1. wurtzite aluminium arsenide [P6$_3$mc]: DFT-r2SCAN mean on-site force constant Φ$_{ii}$ of Al 160 N/m, mean on-site force constant Φ$_{ii}$ of As 176 N/m
2. tetragonal Rb$_2$CaH$_4$ [I4/mmm]: DFT-r2SCAN temperature coefficient of the conduction band edge at 300 K (fixed lattice) -0.19 meV/K, conduction band edge shift due to zero-point motion in a fixed cell -249 meV, conduction band edge shift at 300 K (fixed lattice) -279 meV
3. triclinic Co$_2$GeO$_3$ [P$\bar{1}$]: r²SCAN+U (remark: without LO-TO splitting) highest-frequency Γ mode without LO–TO splitting 664 cm^-1
4. rhombohedral CuGaTeSe [R3m]: r²SCAN + spin-orbit coupling (remark: The undoped crystal's own electrons and holes change the coefficient by 10 μV/K or more up to 10²⁰ per cm³ at 300 K, up to 10²¹ at 600 K and up to 10²¹ at 900 K, and the second set's often at heavier doping and lower temperature too. Those values, of which some even have their sign reversed, hang on the overlap, and on giving electrons and holes the same relaxation time. r2SCAN can close a real gap. HSE06 gives these bands no gap) S$_{undoped}$(300 K) -40 uV/K, S$_{undoped}$(600 K) -59 uV/K, S$_{undoped}$(900 K) -61 uV/K